NbS2, sheet | GFN1-xTB (tight binding) | density of states within about 0.2 eV of the Fermi level 1.477 states/eV per atom
TaCaO3 [Pm-3m, no. 221], under uniaxial strain of +1.5% in the [110] direction, other dimensions fixed | GGA-PBEsol | density of states within about 0.2 eV of the Fermi level 0.231 states/eV per atom | energy relative to the unstrained cell 2.213 meV/atom | uniaxial stress, positive in tension 4.056 GPa